Calculated properties

[r2SCAN] NiAl in Pm-3m, in compression along [110], other stresses relaxed: minimum phonon frequency over q-points commensurate with a small supercell at a compressive strain of 12% (excluding acoustic modes at Γ, imaginary given as negative) = 2.45 THz
[r2SCAN] aluminium oxide (Al2O3) in No. 167, corundum structure, (0001)[1-100] shear, all other stress components relaxed: lowest vibrational frequency of a small supercell strained 17.5% in shear (rigid translations removed, imaginary shown as negative) = 4.25 THz